First-principles data

loss of one O atom from adsorbed HCHO to the Mo(110) surface, leaving CH2* and O*, at a N(CH3)2 precoverage of 4.5 per nm², slab cell with a surface area of 1.12 nm² | r²SCAN+rVV10//rev-vdW-DF2 (remark: the same calculation in rev-vdW-DF2 missed its lab check on clean surfaces' barriers; the layer rearranges into a higher form than its reference, and a lower one may exist) | reaction barrier measured from the adsorbed reactant: 0.82 eV | Ea of the reverse step, with the products adsorbed apart as the reference: 2.64 eV | TS energy shift, covered minus clean surface, gas-referenced: 0.90 eV
the reaction CH4* → CH3* + H* on Al/Rh-terminated RhAl(110) precovered with 7.9 CH3 per nm², 1.01 nm² cell | RPBE//rev-vdW-DF2 | reaction barrier measured from the adsorbed reactant: 2.67 eV | Ea of the reverse step, with the products adsorbed apart as the reference: 0.26 eV | transition-state energy referenced to the vapor-phase reactant: 2.72 eV | TS energy shift, covered minus clean surface, gas-referenced: 1.56 eV
reaction Ru(CH2CHCH2)2(cod)* → Ru(CH2CHCH2)2* + cod* on Ru(0001) precovered with 7.5 CO per nm², 1.59 nm² cell, cod: 1,5-cyclooctadiene | RPBE//rev-vdW-DF2 (remark: only an estimate, as no saddle converged; the reactant is unbound in this method, so this means little) | reaction barrier measured from the adsorbed reactant: 2.94 eV
reaction NH* → H* + N* on Al/Cu-terminated θ-CuAl2(101) | r²SCAN+rVV10//rev-vdW-DF2 (remark: the same calculation in rev-vdW-DF2 missed its lab check) | reaction barrier measured from the adsorbed reactant: 1.45 eV
NH2NH* → NHNH* + H* on Rh(100) | RPBE//rev-vdW-DF2 | reaction barrier measured from the adsorbed reactant: 0.73 eV
the reaction Ta((CH3)3CN)(HN(CH3)2)(N(CH3)2)2(NH)* → Ta((CH3)3CN)(N(CH3)2)2(NH)* + HN(CH3)2* on N-terminated ε-TaN(10-11) | rev-vdW-DF2 (remark: this method missed its lab check; only an estimate, as no saddle converged) | reaction barrier measured from the adsorbed reactant: 0.61 eV
decomposition of surface-bound CH3NH2 to surface-bound CH3 and NH2 on silicon-terminated Mo5Si3(110) | optB88-vdW//rev-vdW-DF2 (remark: the same calculation in rev-vdW-DF2 missed its lab check; only an estimate, as no saddle converged) | reaction barrier measured from the adsorbed reactant: 1.43 eV | transition-state energy referenced to the vapor-phase reactant: 0.32 eV
reaction Al(C2H5)3* → Al(C2H5)2* + C2H5* on the Al/Ir termination of IrAl(110) precovered by F at 9.8 per nm², slab cell with a surface area of 1.02 nm² | optB88-vdW//rev-vdW-DF2 (remark: the same calculation in rev-vdW-DF2 missed its lab check on clean surfaces' barriers; the surface itself rearranges; an adsorbed state may be short-lived; it may split as it lands; the layer has a lower arrangement that the search missed; the saddle has no imaginary mode on a rigid slab; the search may have missed a lower arrangement of the layer; may include a further rebuilding of the surface) | reaction barrier measured from the adsorbed reactant: 0.01 eV